Computed values

Formula; Space group; System; Method; Result
monoclinic BeZn₃SeTe₃; No. 8; neutral Se vacancy defect (Vac(Se)), 32-atom cell; hybrid DFT (HSE06); "computed widest band gap in the vicinity of the Fermi level 1.960 eV; computed gap between the highest occupied and lowest unoccupied levels 1.960 eV"
rhombohedral CrS₂; No. 160; -; DFT (LDA); CBM effective mass 1.32 mₑ
orthorhombic ZrCuSi; No. 62; (0 0 1)-oriented surface, 14.4 Å film; hybrid DFT (HSE06); computed energy gap 0.00 eV
RhAuCu4; F-43m; neutral Au-on-Cu antisite, 24-atom cell; DFT (r2SCAN); N(E) within ~0.4 eV of EF 0.419 states/eV per atom
cubic InNiGe; No. 216; -; DFT (LDA); "N(E) within ~0.2 eV of EF 0.347 states/eV per atom; Fermi velocity averaged over the Fermi surface 8.999 10⁵ m/s"
rhombohedral NpO₂F₂; No. 166; sheet, 2 layers; rev-vdW-DF2; "average nearest-neighbor distance ⟨dNN⟩ 2.033 Å; thickness between the outermost atoms 8.777 Å; mean spacing of neighbouring layers 5.222 Å"
trigonal BSe; No. 164; sheet, 2 layers; HSEsol; electron affinity (EA) 2.60 eV
tetragonal AgAlSiS₄; No. 82; Ga-on-Al substitution (Ga(Al)), 1 in 5; revTPSS; "computed widest band gap in the vicinity of the Fermi level 2.829 eV; computed gap between the highest occupied and lowest unoccupied levels 2.829 eV"
hexagonal Y₆Ga₂Al; No. 189; (101̄0)-oriented surface, 13.5 Å film; DFT (r2SCAN); N(E) within ~0.2 eV of EF 1.130 states/eV per atom
Mg4MnCd3S4Te4; Cm; -; SevenNet-0 (machine-learned potential); bulk modulus B0 43 GPa
orthorhombic Na₂PSe₃; No. 64; N-on-P substitution (N(P)), 1 in 4; DFT-PBEsol; "lattice parameter a 11.66 Å; lattice constant b 13.00 Å; c 7.775 Å; average distance from the impurity site to the 4 nearest atoms 1.963 Å; relative change in volume per atom -3.437 %"
In3Ga5TeSe7; P3m1; neutral In vacancy (site 3 of 3), 48-atom cell; BEEF-vdW; "computed widest band gap in the vicinity of the Fermi level 0.252 eV; computed gap between the highest occupied and lowest unoccupied levels 0.000 eV"